HISS gives Zn<sub>3</sub>Sc<sub>2</sub>Ge (space group R-3m) an incompressibility of 85 GPa.
optB86b-vdW predicts that ordered Cd<sub>0.5</sub>Zn<sub>0.5</sub>Sn<sub>0.5</sub>Ge<sub>0.5</sub>O<sub>2</sub> (space group Pm) has a volume of 14.6 A^3/atom.
r2SCAN predicts that Al<sub>5</sub>P<sub>2</sub>As<sub>2</sub>Bi (space group R3m) ((0001) in-plane biaxial strain of -0.5%) (remark: without LO-TO splitting) has a top zone-centre optical mode of 442 cm-1.
PET-OMat-S (machine-learned potential) predicts that Ga<sub>5</sub>PtSc<sub>3</sub> (space group P-62m) has a lowest ω<sub>opt</sub>(Γ) (< 0 if imaginary) of 90.19 cm-1.
PET-OMat-S (machine-learned potential) gives MgCd2Te3 (space group P3m1) a volume of 35.7 A^3/atom.
PBEsol gives Ag<sub>3</sub>SiF<sub>7</sub> (space group Cm) a Debye temperature from elastic constants of 184.2 K.
MACE-MPA-0 (machine-learned potential) gives La<sub>3</sub>P<sub>2</sub>O (space group Immm) (remark: without LO-TO splitting) a top zone-centre optical mode of 260 cm-1.
PET-OMAD-S (machine-learned potential) predicts that ZrWN2 (space group P-6m2) has a formation enthalpy of -0.93 eV atom⁻¹.